Formula, Symmetry, System, Theory, Remark, Substitutional energy [eV]
α′-Ga₂S₃, "Cc, #9", "Rh replacing Ga (site 2 of 2), sublattice concentration 1/12", WC, doubtful: it includes the strain energy of another functional's geometry, 2.8
Cd₄SSeTe₂, "Amm2, #38", "Br replacing Se, sublattice concentration 1/4", SevenNet-0 (machine-learned potential), -, -0.4